DFT results

formula	system	functional	remark	local s spin magnetization inside the PAW sphere [electrons]	atomic p spin population (PAW sphere) [electrons]	d contribution to the atomic spin moment inside the PAW sphere [electrons]
InGaZnO$_{4}$ (amorphous)	In atom (neighbours O at 2.06, 2.10, 2.10, 2.28 and 2.36 Å; nearest metal Ga at 2.96 Å; 2.15 Å from the defect) at an O vacancy (charge +1; the missing O was bonded to 2 In and 1 Ga; nearest metals Ga at 1.9 Å, In at 2.1 Å, In at 3.0 Å, Ga at 3.7 Å and Ga at 3.7 Å)	DFT-r2SCAN	a learned potential made the glass; it may ionize in a larger cell; this form is never the stable one in HSE06	0.021	0.023	0.009